First-principles data

## alpha-quartz SiO₂ [P3₂21], Zr–Sn complex (Zr(Si)–Sn(Si)), charge +1, spin 1/2, about C1 symmetry, nucleus: O with 1 Si at 1.62 Å and 1 Zr at 1.93 Å, 2.57 Å from the atom with the most spin
PBEsol on HSE06 geometries results
isotropic ¹⁷O hyperfine coupling a: -12.2 MHz
axial ¹⁷O hyperfine coupling b (A∥ = a + 2b): -13.5 MHz
quadrupole coupling eQVzz/h of ¹⁷O: -2.22 MHz
net spin on the atom (in its Voronoi cell): 0.084 electrons

## β-Ga2O3 [C2/m], Ge on Ga's site next to N on O's site, charge +1, spin 1/2, on the Ga site with 4 O at a mean 1.84 Å and the O site with 3 Ga at a mean 1.87 Å, about C1 symmetry, nucleus: O with 3 Ga at 1.84 to 1.94 Å, 2.93 Å from the atom with the most spin
PBEsol on HSE06 geometries results
isotropic ¹⁷O hyperfine coupling a: -2.78 MHz
axial ¹⁷O hyperfine coupling b (A∥ = a + 2b): -7.65 MHz
quadrupole coupling eQVzz/h of ¹⁷O: 5.78 MHz
net spin on the atom (in its Voronoi cell): 0.046 electrons

## zircon-type HfSiO₄, H–Y complex (Hᵢ–Y(Hf)), charge +1, spin 1/2, about C1 symmetry, nucleus: O with 1 Si at 1.68 Å, 1 Hf at 2.18 Å and 1 Y at 2.63 Å, with the most spin
DD-PBE0 on HSE06 geometries results
isotropic ¹⁷O hyperfine coupling a: -55.4 MHz
axial ¹⁷O hyperfine coupling b (A∥ = a + 2b): -95.6 MHz
quadrupole coupling eQVzz/h of ¹⁷O: -10.3 MHz
net spin on the atom (in its Voronoi cell): 0.604 electrons

## monoclinic HfO₂ [P2₁/c], Zr–Al complex (Zr(Hf)–Al(Hf)), charge 0, spin 1/2, about C1 symmetry, nucleus: O with 1 Al at 2.12 Å and 2 Hf at 2.29 Å, with the most spin
r²SCAN on HSE06 geometries results
remark: a lower, rearranged state exists; in a test radical the isotropic part was over 25% off the all-electron value
isotropic ¹⁷O hyperfine coupling a: -95.1 MHz
axial ¹⁷O hyperfine coupling b (A∥ = a + 2b): -116 MHz

## rutile SnO2 [P42/mnm], Mn on Sn's site, charge +1, spin 2, about C2v symmetry, nucleus: O with 1 Mn at 1.92 Å and 2 Sn at 2.09 to 2.11 Å, 1.92 Å from the atom with the most spin, mean of 4 alike
DD-PBE0 on HSE06 geometries results
isotropic ¹⁷O hyperfine coupling a: -1.12 MHz
axial ¹⁷O hyperfine coupling b (A∥ = a + 2b): -3.80 MHz
quadrupole coupling eQVzz/h of ¹⁷O: 6.22 MHz
net spin on the atom (in its Voronoi cell): 0.034 electrons

## ordered Hf₀.₅Zr₀.₅O₂ [Pc], H–La complex (Hᵢ–La(Hf)), polar orthorhombic phase, Hf and Zr in alternate (001) planes, charge +1, spin 1/2, about C1 symmetry, nucleus: O with 1 O at 2.07 Å, 2 Hf at 2.20 to 2.25 Å and 2 Zr at 2.20 to 2.35 Å, 2.07 Å from the atom with the most spin
PBEsol on HSE06 geometries results
remark: a lower, rearranged state exists
isotropic ¹⁷O hyperfine coupling a: -47.7 MHz
axial ¹⁷O hyperfine coupling b (A∥ = a + 2b): -56.9 MHz
quadrupole coupling eQVzz/h of ¹⁷O: -5.24 MHz
net spin on the atom (in its Voronoi cell): 0.359 electrons

## monoclinic ZrO₂, Bi substitutional on Zr, charge 0, spin 1/2, about C1 symmetry, nucleus: O with 2 Zr at 2.03 to 2.14 Å and 1 Bi at 2.13 Å, 2.13 Å from the atom with the most spin
PBEsol on HSE06 geometries results
remark: this charge is never the stable one
isotropic ¹⁷O hyperfine coupling a: -31.2 MHz
axial ¹⁷O hyperfine coupling b (A∥ = a + 2b): -17.3 MHz
quadrupole coupling eQVzz/h of ¹⁷O: -3.12 MHz
net spin on the atom (in its Voronoi cell): 0.107 electrons

## MgO, vacancy–Ti complex (V(Mg)–Ti(Mg)), charge +2, spin 1, about C2v symmetry, nucleus: O with 6 Mg at 2.08 to 2.14 Å, 2.95 Å from the atom with the most spin, mean of 4 alike
PBEsol on HSE06 geometries results
remark: HSE06, which gave the structure, may spread the hole too far
isotropic ¹⁷O hyperfine coupling a: -0.55 MHz
axial ¹⁷O hyperfine coupling b (A∥ = a + 2b): -2.91 MHz
quadrupole coupling eQVzz/h of ¹⁷O: -0.67 MHz
net spin on the atom (in its Voronoi cell): 0.040 electrons

## wurtzite ZnO [P63mc], Ag on Zn's site next to Sn on Zn's site, charge +2, spin 1/2, about C1 symmetry, nucleus: O with 2 Zn at 1.95 to 1.99 Å, 1 Ag at 2.08 Å and 1 Sn at 2.15 Å, 2.08 Å from the atom with the most spin
DD-PBE0 on HSE06 geometries results
isotropic ¹⁷O hyperfine coupling a: -13.9 MHz
axial ¹⁷O hyperfine coupling b (A∥ = a + 2b): -14.4 MHz
quadrupole coupling eQVzz/h of ¹⁷O: -0.73 MHz
net spin on the atom (in its Voronoi cell): 0.084 electrons

## cubic Y₂O₃, Ca substitutional on Y, charge 0, spin 1/2, on the Y site with 6 O at a mean 2.28 Å, about C1 symmetry, nucleus: O with 3 Y at 2.30 to 2.53 Å and 1 Ca at 2.52 Å, with the most spin
r²SCAN on HSE06 geometries results
remark: a lower, rearranged state exists; in a test radical the isotropic part was over 25% off the all-electron value
isotropic ¹⁷O hyperfine coupling a: -69.6 MHz
axial ¹⁷O hyperfine coupling b (A∥ = a + 2b): -94.5 MHz

## bixbyite In₂O₃ [Ia3̄], Ti–Mg complex (Ti(In)–Mg(In)), charge +1, spin 1/2, on the In site with 6 O at a mean 2.18 Å and the In site with 6 O at a mean 2.19 Å, about C1 symmetry, nucleus: O with 1 Ti at 1.93 Å and 3 In at 2.32 to 2.48 Å, 2.25 Å from the atom with the most spin
PBEsol on HSE06 geometries results
remark: a lower, rearranged state exists
isotropic ¹⁷O hyperfine coupling a: -32.5 MHz
axial ¹⁷O hyperfine coupling b (A∥ = a + 2b): -49.4 MHz
quadrupole coupling eQVzz/h of ¹⁷O: -3.96 MHz
net spin on the atom (in its Voronoi cell): 0.320 electrons

## sapphire (Al₂O₃), Mg–Hf complex (Mg(Al)–Hf(Al)), charge -1, spin 1/2, about C3 symmetry, nucleus: O with 3 Al at 1.83 to 1.96 Å and 1 Hf at 2.05 Å, 2.05 Å from the atom with the most spin, mean of 3 alike
r²SCAN on HSE06 geometries results
remark: in a test radical the isotropic part was over 25% off the all-electron value
isotropic ¹⁷O hyperfine coupling a: -2.62 MHz
axial ¹⁷O hyperfine coupling b (A∥ = a + 2b): -3.23 MHz

## hexagonal La₂O₃ [P3̄m1], Y–Si complex (Y(La)–Si(La)), charge 0, spin 1/2, about Cs symmetry, nucleus: O with 1 Y at 2.19 Å and 3 La at 2.35 to 2.43 Å, 2.19 Å from the atom with the most spin, mean of 2 alike
DFT-HSE06 results
remark: this charge is never the stable one
isotropic ¹⁷O hyperfine coupling a: -4.43 MHz
axial ¹⁷O hyperfine coupling b (A∥ = a + 2b): -4.73 MHz
quadrupole coupling eQVzz/h of ¹⁷O: 0.83 MHz
field-gradient asymmetry η: 0.55
net spin on the atom (in its Voronoi cell): 0.077 electrons
net s spin on the atom (in its PAW sphere): 0.001 electrons

## ZrSiO4 [I41/amd], P on Si's site next to interstitial H, charge -1, spin 1/2, about C1 symmetry, nucleus: O with 1 Si at 1.61 Å and 2 Zr at 2.19 to 2.23 Å, 2.23 Å from the atom with the most spin
PBEsol on HSE06 geometries results
remark: this charge is never the stable one
isotropic ¹⁷O hyperfine coupling a: 5.46 MHz
axial ¹⁷O hyperfine coupling b (A∥ = a + 2b): -0.48 MHz
net spin on the atom (in its Voronoi cell): 0.025 electrons

## rutile (TiO₂), Zn substitutional on Ti, charge -1, spin 1/2, about Cs symmetry, nucleus: O with 3 Ti at 1.93 to 1.98 Å, 2.68 Å from the atom with the most spin, mean of 2 alike
PBEsol on HSE06 geometries results
remark: this charge is never the stable one
isotropic ¹⁷O hyperfine coupling a: -2.81 MHz
axial ¹⁷O hyperfine coupling b (A∥ = a + 2b): -6.62 MHz
quadrupole coupling eQVzz/h of ¹⁷O: 1.04 MHz
net spin on the atom (in its Voronoi cell): 0.041 electrons

## rutile GeO2 [P42/mnm], Cu on Ge's site, charge +1, spin 2, about C2v symmetry, nucleus: O with 2 Ge at 1.86 Å and 1 Cu at 1.94 Å, 1.94 Å from the atom with the most spin, mean of 2 alike
PBEsol on HSE06 geometries results
remark: not a gapped ground state in this method
isotropic ¹⁷O hyperfine coupling a: -20.7 MHz
axial ¹⁷O hyperfine coupling b (A∥ = a + 2b): -4.78 MHz
quadrupole coupling eQVzz/h of ¹⁷O: 7.79 MHz
net spin on the atom (in its Voronoi cell): 0.161 electrons